First-principles data

Compound	Space group	System	lab value	Theory	Result
monoclinic LuGa3O6	Cm, monoclinic	-	-	MACE-MPA-0 (machine-learned potential)	lowest zone-center optical phonon frequency (negative if imaginary) 56.70 cm^-1
Sb2STe2	-	two-dimensional structure, ε_biax = +2.4% in plane	-	DFT-r2SCAN	electron affinity 4.53 eV
tetragonal AgYTe2	P4/mmm, tetragonal	P = 1 GPa	AgYTe2 (trigonal, CuScS2 type, P3m1) at ambient pressure: density = 6.6 g/cm³ (X-ray)	DFT-PBE	a 4.316 Å; lattice parameter c 6.111 Å; ρ 6.594 g cm⁻³; average nearest-neighbor distance 3.052 Å; average distance from the Y site to its 6 nearest neighbors 3.053 Å
rhombohedral LiCuHBr	R3m, rhombohedral	-	-	PBE0	theoretical E_g^dir 4.532 eV